{"compound": "Pb7S2Se3Te2", "space_group": "R3m", "method": "HSE", "formation energy [eV per atom]": -0.38}
{"compound": "TiAs", "space_group": "P-6m2", "system": "-3% biaxial strain in the (0001) plane", "method": "MACE-MPA-0 (machine-learned potential)", "lowest optical phonon at the zone centre (negative if imaginary) [cm⁻¹]": 219.1}
{"compound": "Ir4Sb4TeSe3", "space_group": "R3", "method": "r²SCAN", "hole mass (harmonic mean over directions) [m_e]": 0.374}
{"compound": "Cs2AuAs", "space_group": "Cmcm", "method": "r²SCAN", "lattice constant a [Å]": 11.14, "lattice constant b [Å]": 7.818, "lattice constant c [Å]": 6.797, "density [g/cm³]": 6.035, "mean distance to the nearest neighbour [Å]": 3.099, "shortest distance from Au to its first shell of neighbours [Å]": 2.502}
{"compound": "Sr3Y4O9", "space_group": "R3", "method": "rSCAN", "remark": "doubtful: it includes the strain energy of another functional's geometry", "formation energy [eV per atom]": -3.55}
{"compound": "OsB", "space_group": "P-6m2", "method": "optB88-vdW", "resistivity times mean free path, ρλ (in the basal plane) [10⁻¹⁶ Ω m²]": 8.684, "resistivity times mean free path, ρλ (along c) [10⁻¹⁶ Ω m²]": 15.49}
{"compound": "LaY2In", "space_group": "P4/mmm", "method": "GGA-PBEsol", "lattice constant a [Å]": 3.594, "lattice constant c [Å]": 8.992, "density [g/cm³]": 6.168, "mean distance to the nearest neighbour [Å]": 3.312}
{"compound": "In4Al2N5P", "space_group": "P3m1", "method": "PET-MAD-S 1.6 (machine-learned potential)", "volume [Å³ per atom]": 15.3}
{"compound": "ZrRh2Au", "space_group": "P4/mmm", "method": "vdW-DF-cx", "volume [Å³ per atom]": 15.7}
{"compound": "ordered Cd0.75Hg0.25SbAs0.25P0.75", "space_group": "Cm", "method": "GGA-PBEsol", "bulk modulus [GPa]": 45}
{"compound": "BaTiN2", "space_group": "P4/nmm", "method": "DFT-LDA", "formation energy [eV per atom]": -1.58}
{"compound": "ilmenite-type LiNbO3", "method": "r²SCAN", "energy relative to the P4mm structure [meV/atom]": -52.84}
{"compound": "La2AlSi", "space_group": "Amm2", "method": "PET-OMAD-S (machine-learned potential)", "formation energy [eV per atom]": -0.57}
{"compound": "ordered HgAs1.5P0.5", "space_group": "Pc", "method": "HSE", "shear modulus (Hill average) [GPa]": 27.19, "Young's modulus (Hill average) [GPa]": 69.51, "highest zone-centre vibration of the computed cell [cm⁻¹]": 364.9, "energy of mixing from HgP2 and HgAs2 in the Pna21 structure [meV/atom]": 18.86, "Poisson's ratio (Hill average)": 0.278, "longitudinal speed of sound in a polycrystal [km/s]": 3.583}
{"compound": "SnPt3O8", "space_group": "C2/m", "method": "M08-SO", "theoretical band gap [eV]": 5.30}
{"compound": "ordered Cs0.5K0.5AsO2", "space_group": "C2", "method": "r²SCANh", "theoretical band gap [eV]": 3.81}